First-principles data

According to r2SCAN, Ba4IrS6 (R-3c) has a formation energy from the elements of -1.8 eV/atom.
At the r2SCAN level, Li5Y3 (#38) (remark: doubtful) shows a vt (polycrystal) of 2.277 km/s and a Debye characteristic temperature from elastic data of 256.5 K.
At the HSE06 level, a neutral Au vacancy (next to 12 Au) in CaAu7 (Fm-3m) (32-atom cell, Au-rich) (remark: doubtful: it includes the strain energy of another functional's geometry) shows an energy of formation of 0.9 eV.
According to LDA, ordered Cd0.6Zn0.4S0.4Te0.6 (11-20) (#160) (d_slab = 4.3 Å) has an ionization potential (IP) of 5.8 eV.
At the r2SCAN level, the (001) surface of CaV2O6 (C2/c) (8.3 Å film) shows an ionization potential (IP) of 7.1 eV.
At the HSE12s level, Ca5Pb3 (#193) shows an average DOS within approximately ±0.4 eV of the Fermi level of 0.531 states/eV per atom.
At the r2SCAN level, Cu2ZnGeSe3Te (Cm) shows a lattice constant a of 8.088 Å, a unit cell dimension b of 8.023 Å, a lattice parameter c of 6.959 Å, a mass density of 5.662 g/cc, an average distance from each atom to its closest neighbor of 2.430 Å and an average distance d_avg from Ge to the 4 nearest atoms of 2.472 Å.
At the r2SCAN level, a (110) thin film of Hf2MnRh (thickness t ≈ 9 Å) (remark: doubtful) shows a work function Φ of 4.2 eV.
At the SevenNet-l3i5 (machine-learned potential) level, Cu_{Ag} in AgGa2Se4 (#111) (1 in every 4 substituted) shows a ΔE_sub of -0.3 eV.
At the PBEsol level, neutral He_{i} in LaGe3 (#166) (48-atom supercell, Ge-rich conditions) shows an energy of formation of 2.1 eV.
At the r2SCAN+SOC level, Hf_{Ti} in Ti2In5 (#127) (1 in every 8 substituted) shows an average DOS within approximately ±0.4 eV of the Fermi level of 0.616 states/eV per atom.
At the r2SCAN+SOC level, the (110) surface of AgCuIn2Bi2 (F222) (9.7 Å film) shows a work function Φ of 4.1 eV.
According to r2SCAN+rVV10, RhAl3 (0001) (#194) (d_slab = 7.7 Å) (remark: doubtful: it includes the strain energy of another functional's geometry) has a surface energy σ of 1.7 J/m².
According to PBEsol+DMFT, ordered MnAl0.75Ga0.25Ge (#107) has a max. long-lived d moment (PM state) of 2.138 μ_B and a largest instantaneous d-shell magnetic moment of 2.703 μ_B.
At the PBEsol level, EuFe2P2 (101) (#139) (d_slab = 3.5 Å) shows a magnetic moment of 2.1 μ_B/atom.
According to PET-OMAD-S (machine-learned potential), the (010) surface of K2Ag2GeSe4 (Fddd) (10.2 Å film) has a surface energy σ of 0.2 J/m².
At the r2SCAN level, PdAsN (#198) (remark: doubtful) shows a ΔH_mix relative to PdN2 (Pa-3) and PdAs2 (Pa-3) of 138.1 meV atom⁻¹.
At the r2SCAN level, the (001) surface of Mn4CuS8 (F-43m) (13.8 Å film) (remark: not the ground state) shows a surface energy σ of 0.4 J/m².
At the WC level, NaSr2Pb2B3N6 (#69) (remark: doubtful: it includes the strain energy of another functional's geometry) shows a formation energy from the elements of -0.6 eV/atom.
At the r2SCAN level, the (110) surface of HfTi4N5 (I4/mmm) (4.3 Å film) (remark: doubtful) shows an average DOS within approximately ±0.2 eV of the Fermi level of 0.521 states/eV per atom.
According to PBEsol, V2Se3 (010) (#8) (d_slab = 5.2 Å) has an average DOS within approximately ±0.2 eV of the Fermi level of 0.651 states/eV per atom, a spin polarization around the Fermi energy of 26.13 % and a largest local magnetic moment (spin contribution) of 1.546 μ_B.
According to PET-OMat-S (machine-learned potential), RuNi3Al4 (P4/mmm) has a Hill-averaged shear modulus GH of 82.07 GPa, a Young's modulus (Voigt–Reuss–Hill average) of 211.1 GPa, an elastic constant C11 of 224.7 GPa, an elastic constant C12 of 132.0 GPa, an elastic constant C13 of 130.1 GPa and an elastic constant C33 of 246.9 GPa.
According to HSE06, Ni substituting for Ge (6-fold site) in CaGe2O5 (Pbam) (1 in 8) has a ΔE_sub of 3.1 eV.
At the PBEsol level, Ca_{Cr} in Cu3Au-type CrPt3 (1 in every 8 substituted) shows a ΔE_sub of -0.8 eV.
According to r2SCAN, the (11-20) surface of Rh3NiAl6 (P3m1) (4.1 Å film) has an average DOS within approximately ±0.2 eV of the Fermi level of 0.691 states/eV per atom.
According to WC, neutral v_{Si} (site 3 of 3) in a sheet of silicon arsenide (SiAs) (supercell size: 36 atoms) has a calculated widest DOS gap near the Fermi level EF of 0.629 eV and a calculated E_gap (HOMO-LUMO) of 0.489 eV.
According to vdW-DF-cx, a (11-20) thin film of TiZnGa (thickness t ≈ 8 Å) has an average DOS within approximately ±0.2 eV of the Fermi level of 0.705 states/eV per atom.
At the PBEsol level, the (110) surface of Mn2GaGe (I4mm) (3.8 Å film) (remark: doubtful) shows a surface energy σ of 1.9 J/m².
According to MEAM (force field), Cr2Co5Ni (#139) has a Hill-averaged shear modulus GH of 75.56 GPa, a Young's modulus (Voigt–Reuss–Hill average) of 202.6 GPa, a maximum zone-centre vibrational frequency of the computational cell of 257.7 cm-1, a ΔH_mix relative to CrNi3 (Pm-3m) and CrCo3 (Pm-3m) of -9.155 meV atom⁻¹, a Poisson's ratio (Voigt–Reuss–Hill average) of 0.341 and a longitudinal acoustic velocity (polycrystalline average) of 6.051 km/s.
At the optB88-vdW level, a neutral Cs vacancy in Cs2ZrCl6 (Fm-3m) (36-atom cell, from the pure elements) (remark: doubtful: it includes the strain energy of another functional's geometry) shows an energy of formation of 6.4 eV.
At the PBEsol level, neutral Pu_{Sr} in SrPuO4 (#166) (supercell size: 24 atoms) (remark: doubtful) shows an average DOS within approximately ±0.4 eV of the Fermi level of 0.760 states/eV per atom and a spin polarization around the Fermi energy of 100 %.
According to r2SCAN, Ca2AgGa5 (#63) has a lowest zone-centre optic mode frequency (negative when imaginary) of 47.43 cm-1.